Computed values

formula & symmetry & method & energy of formation [eV per atom] \\
\hline
orthorhombic Ca$_{3}$Ag$_{2}$Zn & Cmmm & r²SCAN & -0.25 \\
CeNp3O8 & Cmmm & r²SCAN+U & -3.69 \\